Simulation summary

According to HSE06 on r2SCAN geometries, a Zn atom (bonded to 3 O; to 4 O without the defect; 2.58 Å from the defect) at an O vacancy holding one H (charge +1; as H on metal; the missing O was bonded to 2 In, 1 Ga and 1 Zn; nearest metals Ga at 1.7 Å, In at 2.4 Å, Zn at 2.6 Å, In at 2.8 Å and Zn at 3.2 Å) in InGaZnO$_4$ in the amorphous state (remark: such values missed their lab check; a learned potential made the glass) has a quadrupole coupling C_Q of ⁶⁷Zn of 50.4 MHz.
According to HSE06 ΔSCF on r2SCAN+rVV10 geometries, a surface O atom (bonded to H and Si, and to Hf of the adsorbate; level with the adsorbate-free surface's top heavy atom) beside the adsorbed product of the step O-Hf(NEtMe)3* + O3 → O-Hf(NEtMe)2(NMeCHMe-OOOH)* (earlier: Hf(NEtMe)4 binds at O-H and loses NEtMe as HNEtMe) on hydroxylated α-cristobalite SiO$_2$(101) (single silanols, 4.9 OH/nm²) (coverage 0.61 per nm²) (remark: its lab check passed, but had no case like this; the product may have lower forms) has a core-level O 1s binding energy (from the vacuum level of the adsorbate-free surface, calibrated to one measured line) of 538.90 eV and a core-level O 1s binding-energy shift (relative to the substrate's own line) of 0.94 eV.